First-principles data

heavily selenium-doped GaP (F-43m, 1.5×10²¹ dopant atoms/cm³ on 6.25% of the phosphorus sites), periodically repeated neutral impurity with -43m point symmetry, at the pure host's r2SCAN lattice constants by r²SCAN (remark: not checked against measurements) → avg. NN bond length at the Se atom 2.525 angstrom, off-site displacement of the selenium atom 0.00 angstrom, mean nearest-neighbour distance at the substitution site in the pristine host 2.361 angstrom